Simulation summary

r2SCAN+U predicts that V$_5$CaO$_7$ (P2$_1$/m, monoclinic) has a single-crystal elastic constant C46 of 0.2 GPa.

r²SCAN predicts that W$_{11}$V$_5$ (P4/mmm, tetragonal) has a single-crystal elastic constant C11 of 477 GPa, a single-crystal elastic constant C12 of 186 GPa, a single-crystal elastic constant C13 of 188 GPa, a single-crystal elastic constant C33 of 479 GPa, a single-crystal elastic constant C44 of 98.8 GPa and a single-crystal elastic constant C66 of 99.3 GPa.

r²SCAN gives In$_2$PdMg$_3$La$_3$ (P-62m, hexagonal) a single-crystal elastic constant C11 of 73.5 GPa, a single-crystal elastic constant C12 of 30.9 GPa, a single-crystal elastic constant C13 of 45.1 GPa, a single-crystal elastic constant C33 of 75.9 GPa and a single-crystal elastic constant C44 of 35.3 GPa.

r2SCAN+rVV10 gives YLa$_5$Te$_6$ (C2/m, monoclinic) a single-crystal elastic constant C46 of 29.2 GPa.